| crystal | symmetry | case | functional | result |
|---|---|---|---|---|
| Zr3MoSi4 | Pm | keeping the Ti3MoSi4 lattice | DFT-PBE | DOS near E_F (about ±0.2 eV) 0.507 states/eV per atom |
| SnGe4SSe4 | C2/m | +1.5% equibiaxial strain in (001) | DFT-PBEsol | atomic volume 22.4 Å3/atom |